At the r2SCAN meta-GGA level, O10SnTi4 [Cmmm, no. 65] shows a density of 4.84 g/cm³, an energy above competing phases of 25 meV/atom and a cohesive energy of 6.37 eV/atom. At the r2SCAN+rVV10 level, In2Mg3Pd4 [R-3m, no. 166] shows a density of 7.72 g/cm³, an energy above competing phases of -3 meV/atom, a cohesive energy of 3.82 eV/atom and a states at Fermi level of 0.25 per eV per atom.